Compound; Case; Method; Remark; C_Q (e²qQ/h) of ⁶⁷Zn [MHz]
reduced-density amorphous InGaZnO4 (ρ = 5.24 g cm⁻³); "Zn atom (bonded to 4 O; 3.87 Å from the defect) at interstitial H (charge -1; as a hydroxyl; nearest metals Zn at 2.4 Å, In at 2.6 Å, In at 3.0 Å, Ga at 3.2 Å and Ga at 3.2 Å)"; LAK on r2SCAN geometries; "such values missed their lab check; a learned potential made the glass; metals trap two of the electrons, and in HSE06 such forms are almost never as stable as charge +1; includes a lasting rearrangement of the glass; the sign means little, as η is near 1"; 25.6